DFT results

Na3Mg2SbO6 (space group C2/m), (131) surface; r²SCAN+rVV10; surface energy 1.10 J/m2
Re1 Sc3 (space group No. 225), (311) slab, same orientation, cut at a different position; DFT-PBE (remark: perhaps lowered by a distortion); surface energy 1.17 J/m2
Pt3 S4 Y1 (space group No. 223), (310) slab; r²SCAN+rVV10; surface energy 1.02 J/m2
ThBe2 (space group P6/mmm), (10-11) surface; DFT (r2SCAN); surface energy 1.29 J/m2
Ac1 O4 Pa1 (space group No. 36), (010) slab; r²SCAN+rVV10; surface energy 1.22 J/m2
BaAlGe (space group P-6m2), (10-10) surface; r²SCAN+rVV10; surface energy 0.94 J/m2
rock-salt CdSe, (100) slab; DFT (r2SCAN); surface energy 0.33 J/m2
LaHSe (space group P63/mmc), (10-12) surface; r²SCAN+rVV10; surface energy 1.07 J/m2
Cu1 S2 Zn1 (space group No. 115), (101) slab; DFT (r2SCAN); surface energy 0.58 J/m2
Al1 Ca1 Ir1 (space group No. 62), (101) slab; DFT-PBE; surface energy 0.88 J/m2
K2 Pt7 (space group No. 166), (10-11) slab; DFT (r2SCAN); surface energy 1.07 J/m2
Si1 Th3 (space group No. 221), (100) slab, same orientation, cut at a different position; DFT-PBE; surface energy 1.05 J/m2
Ba1 In2 Te4 (space group No. 66), (131) slab; r²SCAN+rVV10; surface energy 0.40 J/m2
ordered Ga0.5Al0.5 (space group No. 156), (0001) slab; r²SCAN+rVV10; surface energy 0.63 J/m2
tetragonal W5Si3, (321) slab; DFT (r2SCAN); surface energy 2.58 J/m2
Ge2 Ru1 Sn1 Th2 (space group No. 44), (112) slab; r²SCAN+rVV10; surface energy 1.08 J/m2
TlPaO3 (space group Pm-3m), (110) surface; DFT (r2SCAN); surface energy 0.95 J/m2
L10 CuAu, (101) slab; DFT (r2SCAN); surface energy 1.12 J/m2
C1 N2 Th3 (space group No. 71), (010) slab; DFT-PBE; surface energy 1.35 J/m2
As1 Nd1 Pd1 (space group No. 194), (10-12) slab; DFT (r2SCAN); surface energy 1.04 J/m2
Dy1 Ge2 Ni1 (space group No. 63), (131) slab, nonmagnetic calculation; DFT (r2SCAN); surface energy 1.09 J/m2
LaScSi (space group P4/nmm), (001) surface; DFT-PBE; surface energy 0.57 J/m2
CuAl7As8 (space group F-43m), (110) surface; DFT (r2SCAN); surface energy 0.82 J/m2
ZrIn3 (space group I4/mmm), (114) surface; r²SCAN+rVV10; surface energy 1.03 J/m2